FeNi3 [Pmmm, orthorhombic]
functional: DFT-LDA
net spin moment: 1.05 μB per atom
experiment: FeNi3 (Cu3Au type, Pm-3m): saturation moment per atom = 1.2 μB (0 K, ordered state)

WHfN2 [P-6, hexagonal], (10-10) in-plane biaxial strain of -0.8%
functional: DFT (r2SCAN)
density of states within about 0.4 eV of the Fermi energy: 0.150 states/eV per atom
E(ε) − E(0): 2.896 meV atom⁻¹
mean in-plane stress (negative in compression): -4.994 GPa

germanium carbide [P6_3/mmc, hexagonal], uniaxial strain ε = -1.2% along [0001]
functional: rev-vdW-DF2
E(ε) − E(0): 0.420 meV atom⁻¹
uniaxial stress (tension positive): -0.396 GPa

ordered Zr2Te2.5S0.5 [C2/m, monoclinic], (010) in-plane biaxial strain of -1.5%
functional: DFT (r2SCAN)
unit-cell parameter a: 17.28 Å
lattice parameter b: 3.937 Å
lattice parameter c: 7.891 Å
theoretical density: 6.554 g/cm^3
mean nearest-neighbour (NN) spacing: 2.724 Å
shortest S nearest-neighbour distance: 2.502 Å

IrTa [Pm-3m, cubic]
functional: DFT (r2SCAN)
R(589 nm): 63.00 %
n at 589 nm: 0.946
absorption index k at 589 nm: 2.538
n at 193 nm: 2.021
absorption index k at 193 nm: 3.125

digallium pentatelluride [I4/m, tetragonal], +3% uniaxial deformation along [100], cell otherwise fixed
functional: hybrid DFT (HSE06)
mean nearest-neighbour (NN) spacing: 2.700 Å
shortest Te nearest-neighbour distance: 2.647 Å
maximum first-shell bond length around tellurium: 3.034 Å

CClN [I4mm, tetragonal]
functional: SevenNet-0+D3(BJ) (machine-learned potential)
elastic constant C11: 2.76 GPa
elastic constant C12: 5.95 GPa
elastic constant C13: -3.52 GPa
elastic constant C33: 59.03 GPa
elastic constant C44: -1.66 GPa

NbZr2HfS8 [C222, orthorhombic]
functional: MS2
remark: doubtful: it includes the strain energy of another functional's geometry
enthalpy of formation: -1.38 eV atom⁻¹

C16H11IO [P1, triclinic], P = 1 GPa
functional: rVV10
calculated min. direct gap: 1.810 eV

NiTiB [P-3m1, trigonal]
functional: MACE-MPA-0 (machine-learned potential)
shear modulus (VRH average): 82.31 GPa
E_Hill: 214.6 GPa
elastic constant C11: 286.6 GPa
elastic constant C12: 93.23 GPa
elastic constant C13: 134.8 GPa
elastic constant C33: 361.1 GPa

FeCo2 [I4/mcm, tetragonal]
functional: DFT (PBEsol)
theoretical density: 8.755 g/cm^3
mean nearest-neighbour (NN) spacing: 2.250 Å
unit-cell parameter a: 5.485 Å
lattice parameter c: 4.380 Å
mean bond length between the Fe site and its 10 nearest neighbours: 2.331 Å

Al4La2Si4ON [P4/mmm, tetragonal], constrained to the La2Rh4Si4ON lattice
functional: DFT (PBEsol)
mean nearest-neighbour (NN) spacing: 2.090 Å
mean bond length between the Al site and its 4 nearest neighbours: 2.369 Å

MnFe2Co3 [C2/m]
functional: DFT (PBEsol)
volume per atom: 11.0 Å^3/atom

silicon diselenide [C2, monoclinic]
functional: LC-ωPBE
calculated band gap: 8.09 eV
experiment: SiSe2 (phase not stated): band gap = 2.4 eV

LaCuZnGe2 [I-4m2]
functional: HSE12
calculated band gap: 0.00 eV

VHf4S9Te [P3m1, trigonal], constrained to the Hf4ZrS9Te lattice
functional: rev-vdW-DF2
density of states within about 0.4 eV of the Fermi energy: 0.299 states/eV per atom
spin polarization ratio near the Fermi energy: 58.52 %
largest atomic spin magnetic moment: 1.254 Bohr magnetons